Calculated properties

At the HSE06 (relaxed in HSE06) level, molecular O$_2$ at an interstitial site in a-In-Ga-O (In:Ga atomic ratio 2:1) (at a site beside a void where it rests at charge 0 as a triplet O2 molecule, with O bonded to In at 2.60 Å, and O bonded to In at 2.54 Å) (remark: a learned potential made the glass; not checked against measurements, and a related check on crystals missed; one site in one model; includes a lasting rearrangement of the glass) shows an effective correlation energy U of -0.13 eV.